DFT results

an extra Ru atom in amorphous SiOCN with 11% H (mean over cells' lowest sites) was studied in PBEsol on r²SCAN geometries (remark: not checked against measurements; the glass is a bond-switching model; an electronic state is unsure; this method may prefer other sites; inside a band), where its transition level above valence band (+3/+2) equals -0.69 eV.

Within harmonic transition-state theory on optB88-vdW//rev-vdW-DF2, the dissociation of adsorbed CH3C(CH3)O into adsorbed CH3CCH3 and adsorbed O on the Si-terminated (021) surface of C49-TiSi2 (indexed with a < c < b) (remark: the same calculation in rev-vdW-DF2 missed its lab check on barriers) is found to have a log10 of the backward rate constant in s⁻¹ (300 °C, per site at unit coverages) of 3.8 and a log10 of the reaction probability per collision from the gas (300 °C) of 0.0.

SnO2 (P42/mnm) with F on 3.12% of the O sites (1.7×10²¹ cm⁻³) (periodic array of neutral dopants, at the undoped r2SCAN lattice, no spin-orbit coupling) was studied in HSE06 on r²SCAN geometries (remark: this method missed its lab check), where its Fermi level above the valence band edge equals 4.252 eV, its rise of the absorption edge equals 1.661 eV, its optical effective mass of the electrons equals 0.422 m_e and its unscreened plasma energy equals 2.37 eV.

La-doped layered hexagonal Al0.67Sc0.33N (16.7% of cation sites, layers held flat) (in-plane lattice fixed to that of wurtzite (0001) at +2% biaxial strain, one Al24Sc16La8N48 special quasirandom structure) was studied in HSE06 on r²SCAN+rVV10 geometries (remark: not checked against measurements), where its energy relative to the wurtzite film equals 179.4 meV per formula unit.

The reaction Si-H* + SiCl4 → Si-SiCl3* + HCl (ligand exchange on a hydrogen-ended surface) on Si(111), with one H on each top Si atom (1.15 nm² cell) was studied in r²SCAN+rVV10, where its length of the new Si-Si bond in the product equals 2.36 Å.

the Si(OH)3⁺ + OH + 2e⁻ channel in electron ionization of gas-phase Si(OH)4 was studied in B2GP-PLYP-D3(BJ)//ωB97X-D3(BJ) (remark: not checked against measurements), where its thermochemical threshold energy at 0 K equals 12.50 eV.

Within PBE0-D3(BJ), gaseous Ti(NMe2)3(dmae) (dmae: 2-dimethylaminoethoxo) is found to have a shortest Ti-N distance (centre to ligand) of 1.914 Å, a longest Ti-N distance (centre to ligand) of 2.635 Å, a Ti-O distance (centre to ligand) of 1.853 Å, an intrinsic atomic orbital charge on the central Ti of 1.38 e and a Bader charge on the central Ti of 2.18 e.

A H atom occupying an O lattice site in MgO (q = +1) was studied in r2SCAN, where its on-site force constant of H (in any direction) equals 3.6 eV/Å².

Within r²SCAN+rVV10//rev-vdW-DF2, Pd9Si2 (Pnma) (remark: counts from a falsely ferromagnetic state of an element) is found to have a formation energy of -0.45 eV per atom.

Within PBEsol on r²SCAN+rVV10 geometries, a free-standing (100) film of 6 cation layers cut from polar orthorhombic (Pca21) Hf0.5Zr0.5O2 (polar axis c, Hf and Zr in alternate planes, 1×2 cell, bare, doped with 1 Sr for Hf and 1 O vacancy per 51 Å² cell, dopants in the outermost cation layer at the face with the lower vacuum level before doping) (remark: the same calculation in r2SCAN+rVV10 missed its lab check) is found to have a segregation energy from the film's middle (negative if favorable) of -1.859 eV per Sr.

Within PBEsol, interstitial C at the coincidence interface of C54 TiSi2(001) with bcc Ta(110) (one solute atom per 1.18 nm², matched at 6:15 surface cells, rotated by 10.7°, Ta strained by 1.6% and 0.2%, with a the shortest axis and c the longest) (remark: the same calculation in r2SCAN missed its lab check; an idealized interface, with no sites tried inside the Ta; the conductor would break within itself first) is found to have a Rice-Wang change in the work of separation per solute atom (negative if embrittling) (solute on the Ta fracture surface) of -0.16 eV.

the elementary step MoO(OH)* + * → MoO2* + H* on Mo(111) was studied in rev-vdW-DF2 (remark: this method missed its lab check), where its activation barrier from the adsorbed reactant equals 0.73 eV.